Calculated properties

At the DFT (r2SCAN) level, Ca7Mg6Si14 in P6/mmm, #191 shows a plasma frequency of 2.52 eV, a rms Fermi velocity of 6.18 ×10⁵ m/s, a resistivity times mean free path of 48.9 ×10⁻¹⁶ Ω m², a lowest plasma frequency of 1.23 eV, a highest plasma frequency of 3.99 eV and a resistivity times mean free path along best axis of 20.0 ×10⁻¹⁶ Ω m².

According to DFT (r2SCAN), Ba2SmRuO6 in Fm-3m, #225 (remark: 4f levels left out) has a calculated least direct gap of 1.16 eV.

At the DFT (r2SCAN) level, Sc2ZnSi2 in P4/mbm, #127 shows an electrons per atom (filled shells, Sc 3d) of 2.1, a band centre from the Fermi level (filled shells, Sc 3d) of -2.09 eV, an electrons per atom (filled shells, Zn 3d) of 9.9, a band centre from the Fermi level (filled shells, Zn 3d) of -7.68 eV, an electrons per atom (filled shells, Si 3p) of 3.3 and a band centre from the Fermi level (filled shells, Si 3p) of -3.44 eV.

According to DFT (r2SCAN), Na3Sc2TcO6 in C2/m, #12 has an energy of formation of -2.57 eV/atom.